Q: What does r2SCAN+rVV10 give for O adsorbed on clean Ir(100), coverage 10.2 nm⁻² (surface unit cell of 1.18 nm²) (remark: a rebuilt layer, which a real surface needn't reach; from a provisional projection)?
A: The mean ICOHP per O-Ir bond, added O with 2 Ir neighbors is -4.62 eV and the avg. O-Ir bond order from ICOBI, added O on 2 Ir is 0.60.